Simulation summary

La5Pd2Au (I4/mcm), neutral Pd-on-Au antisite, 32-atom cell | mBEEF | density of states N(E) averaged over approximately E_F ± 0.4 eV: 1.063 states/eV per atom
Al3Pt (Pnma) | HSE12s | density of states N(E) averaged over approximately E_F ± 0.4 eV: 0.204 states/eV per atom
Al4Pt2WTi (Pmm2), neutral Al vacancy (site 2 of 4), 32 atoms per supercell | OFR2 | density of states N(E) averaged over approximately E_F ± 0.4 eV: 0.597 states/eV per atom
CaNi4AsP2 (P4/mmm) | HSE06 | density of states N(E) averaged over approximately E_F ± 0.4 eV: 0.406 states/eV per atom
SnCdTe2 (P4/mmm) | r2SCAN | density of states N(E) averaged over approximately E_F ± 0.4 eV: 0.213 states/eV per atom | Voigt–Reuss–Hill shear modulus: 24.34 GPa | Hill-averaged Young's modulus: 62.60 GPa | ν (Hill average): 0.286 | v_L (polycrystal): 3.474 km/s | transverse elastic wave velocity in the polycrystal: 1.902 km/s
Ir3Ru (C2/m), Au-for-Ir substitution (site 3 of 3), 1 out of 24 | HSE06 | density of states N(E) averaged over approximately E_F ± 0.4 eV: 0.674 states/eV per atom
Ca4Pt8Al5GaSi2 (C2), close pair | r2SCAN | density of states N(E) averaged over approximately E_F ± 0.4 eV: 0.441 states/eV per atom | pair interaction energy E_int (negative values indicate attraction): 0.002 eV
Ir6MoTa5 (Amm2), dopants far apart | PBEsol | density of states N(E) averaged over approximately E_F ± 0.4 eV: 0.733 states/eV per atom | pair interaction energy E_int (negative values indicate attraction): 0.042 eV